DFT results

silicon sesquioxide (space group R-3c, #167); HSE06, on the structure from r2SCAN, of the electrons alone, at long wavelengths; birefringence Δn calculated with HSE06: 0.035; n_HSE06: 1.610 [experiment: Si2O3 (phase not stated): refractive index 1.55 (film, at 550 nm, substrate at 303 K)]
α-bismuth tetratitanate; HSE06, on the structure from r2SCAN+rVV10, of the electrons alone, at long wavelengths; birefringence Δn calculated with HSE06: 0.115; n_HSE06: 2.348
Au3GdO6 (space group R-3, #148); HSE06, on the structure from r2SCAN, of the electrons alone, at long wavelengths; birefringence Δn calculated with HSE06: 0.367; n_HSE06: 2.385
KNa3Li4O8 (space group P-3m1, #164); HSE06, on the structure from r2SCAN, of the electrons alone, at long wavelengths; birefringence Δn calculated with HSE06: 0.154; n_HSE06: 1.560
TeSeO4 (space group Cc); HSE06, on the structure from r2SCAN+rVV10, of the electrons alone, at long wavelengths; birefringence Δn calculated with HSE06: 0.364; n_HSE06: 2.056
Ga4Sb3As (space group P-43m); HSE06, on the structure from r2SCAN+rVV10, of the electrons alone, at long wavelengths; birefringence Δn calculated with HSE06: 0.000; n_HSE06: 3.650
orthorhombic I titanium dioxide; HSE06, on the structure from r2SCAN, of the electrons alone, at long wavelengths; birefringence Δn calculated with HSE06: 0.064; n_HSE06: 2.503 [experiment: size of the birefringence 0.117 (brookite, single crystal, at 589 nm), refractive index 2.7 (brookite)]
Ti3ScSrK3O10 (space group Pm, #6); HSE06, on the structure from r2SCAN, of the electrons alone, at long wavelengths; birefringence Δn calculated with HSE06: 0.057; n_HSE06: 1.792